We ran DFT-r2SCAN on ordered Hf0.5Zr2.5Zn2 (space group P4/mmm) and found that its wavelength of the dip in R(λ) is 720 nm and its reflectivity at the bottom of the spectral dip is 51 %.